Computed values

## monoclinic InAl₇N₈ (space group Cm), Pᵢ center, atomically ordered alloy
DD-RSH-CAM results
remark: a lower state may be missing; the guest may have taken a host atom's site; an unsure finite-size correction; this method missed its lab check
ε(5+/3+) − E_v: 1.81 eV
E_c − ε(5+/3+): 3.42 eV

## 4H-SiC (space group P6₃mc), Wᵢ center, most stable geometry for each charge state
DFT-r2SCAN results
remark: not checked against measurements
ε(1+/0) − E_v: 1.51 eV
dε(+1/0)/dP, referenced to the VBM: -2 meV/GPa
d[E_C − ε(+1/0)]/dP: 5 meV/GPa

## GaN, Hᵢ-Ge_Ga complex, spin-polarized, total moment 1 μB at charge state +1 and 0 μB at charge state 0, not the lowest-energy structure but a metastable one at charge state 0
HISS results
remark: one charge is never the lowest (negative U); the pair isn't bound at some charges; this method missed its lab check
ε(1+/0) − E_v: 2.93 eV
E_c − ε(1+/0): 1.12 eV

## single Au atom adsorbed on a suspended 2H-WTe₂ monolayer
r2SCAN+rVV10 results
remark: such values missed their lab check
ε(1+/0) − E_v: 0.00 eV
E_c − ε(1+/0): 1.18 eV
defect level ε(+1/0) with respect to the vacuum level: -4.88 eV
ε(0/1-) − E_v: 0.99 eV
E_c − ε(0/1-): 0.18 eV
defect level ε(0/-1) with respect to the vacuum level: -3.88 eV

## m-HfO₂, Al_Hf center, spin-polarized, total moment 2 μB at charge state +1 and 1 μB at charge state 0
DD-r2SCAN results
remark: the same atoms are lower as another defect; the host itself traps this carrier about as well
ε(1+/0) − E_v: 0.97 eV
E_c − ε(1+/0): 5.61 eV

## α-AlF₃ (space group R3̄c), Znᵢ center
r2SCAN with HSE06 band edges results
remark: a lower state may be missing; an unsure finite-size correction; the host's gap may be too narrow
ε(2+/1+) − E_v: 6.38 eV
E_c − ε(2+/1+): 4.13 eV

## (OH)_N in free-standing monolayer h-BN
rev-vdW-DF2 results
remark: such values missed their lab check
ε(2+/0) − E_v: -0.86 eV
defect level ε(+2/0) with respect to the vacuum level: -6.83 eV

## monoclinic InGaZnO₄ (space group P2/m), Zn_Ga-Si_Ga complex, cation-ordered cell, minimum-energy defect configuration for every charge state
HSEsol results
remark: not checked against measurements
ε(1+/0) − E_v: 0.22 eV
dε(+1/0)/dP, referenced to the VBM: -15 meV/GPa
d[E_C − ε(+1/0)]/dP: 37 meV/GPa

## cubic Sc2O3 (space group Ia-3), interstitial Si
r2SCAN with HSE06 band edges results
remark: a lower state may be missing; the host's gap may be too narrow
ε(2+/0) − E_v: 4.46 eV
E_c − ε(2+/0): 1.24 eV

## alpha-Al2O3 (space group R-3c), interstitial Ar
r2SCAN with HSE06 band edges results
remark: the carriers may be the host's own; a lower state may be missing; the guest may have taken a host atom's site; the host's gap may be too narrow; the carriers probably lie mostly on the host's atoms
ε(2+/0) − E_v: 2.55 eV
E_c − ε(2+/0): 5.56 eV

## substitutional Sb on the Se site in freestanding 1T-PtSe₂ monolayer
rev-vdW-DF2 results
remark: such values missed their lab check
ε(1+/0) − E_v: -0.06 eV
E_c − ε(1+/0): 1.37 eV
defect level ε(+1/0) with respect to the vacuum level: -5.93 eV
ε(0/1-) − E_v: 0.71 eV
E_c − ε(0/1-): 0.59 eV
defect level ε(0/-1) with respect to the vacuum level: -5.15 eV

## vanadium on W's site beside an adatom of H in free-standing monolayer 2H-WSe2
DFT-HSE06 results
remark: the carrier is lower when delocalised; the same atoms are lower as another defect; such values missed their lab check
ε(1+/0) − E_v: -0.26 eV
E_c − ε(1+/0): 2.34 eV
defect level ε(+1/0) with respect to the vacuum level: -5.74 eV

## I substituting for Se in free-standing monolayer InSe
rev-vdW-DF2 results
remark: a shallow level, mostly set by the cell's size; depends on the cell's size; its spin or shape changed in this method; such values missed their lab check
ε(1+/0) − E_v: 1.11 eV
E_c − ε(1+/0): 0.35 eV
defect level ε(+1/0) with respect to the vacuum level: -5.04 eV

## 2H-WS₂ (space group P6₃/mmc), Auᵢ center
DFT-HSE06 results
remark: a lower state may be missing; spin-orbit coupling matters here, and is left out; less sure for a partly filled d or f shell; a charge may not be stable; this method missed its lab check
ε(1+/0) − E_v: 1.33 eV
E_c − ε(1+/0): 0.26 eV
ε(0/1-) − E_v: 1.34 eV
E_c − ε(0/1-): 0.25 eV

## Si, Nbᵢ center, most stable geometry for each charge state
DFT-r2SCAN results
ε(0/1-) − E_v: 0.64 eV
dε(0/-1)/dP, referenced to the VBM: -16 meV/GPa
d[E_C − ε(0/-1)]/dP: -1 meV/GPa
measured: Si (Fd-3m): defect level below the conduction band 0.28 eV (single crystal, for Nb, acceptor, interstitial, DLTS)

## anatase (TiO₂), Mg_Ti center
DD-RSH-CAM results
ε(4+/1+) − E_v: 1.26 eV
E_c − ε(4+/1+): 3.40 eV